DFT results

At the LDA level, perovskite SrTiO3 with 1 Ta for Ti and 1 N for O in 4 formula units (lowest arrangement found, stress-free, space group P4, pseudocubic axes a ≤ b ≤ c) (remark: the same calculation in PBEsol on the r2SCAN+rVV10 structure missed its lab check) shows an electronic contribution to the permittivity along a of 6.24, an ion-clamped dielectric constant along b of 6.24 and an ε^∞_cc of 6.99.